Within RPBE ΔSCF on r2SCAN+rVV10 geometries, a surface Ta atom (bonded to H and 3 N, and to O of the adsorbate; level with the adsorbate-free surface's top heavy atom) beside reacted hexafluoroacetylacetone (enol) (split into C5HF6O2 (on Ta) and H (on Ta)) on bare θ-TaN(0001), ending in Ta (coverage 1.12 per nm²) (remark: its lab check passed, but had no case like this; the surface is metastable, as it has a lower form; other products may be lower) is found to have a XPS chemical shift of Ta 4f7/2 from the substrate component of -0.31 eV.